{"formula": "tetragonal La2Pd3ZnAl4", "sg": "P-4m2, tetragonal", "xc": "r2SCAN meta-GGA", "free-carrier plasma energy without interband screening [eV]": 4.14, "smallest eigenvalue of the unscreened plasma frequency tensor [eV]": 3.19, "lowest plasmon energy [eV]": 12.58, "localized surface plasmon resonance quality factor −ε_1/ε_2 at 633 nm": 0.57, "solar-weighted absorptance of an optically thick sample [%]": 36, "luminous transmittance T_lum for a 10 nm thin film [%]": 34}
{"formula": "monoclinic Sc2Pt2Ga3Sn", "sg": "Cm, monoclinic", "xc": "r2SCAN meta-GGA", "free-carrier plasma energy without interband screening [eV]": 3.62, "smallest eigenvalue of the unscreened plasma frequency tensor [eV]": 2.76, "lowest plasmon energy [eV]": 14.88, "solar-weighted absorptance of an optically thick sample [%]": 45, "luminous transmittance T_lum for a 10 nm thin film [%]": 21, "energy width ΔE of the hyperbolic window [eV]": 0.00}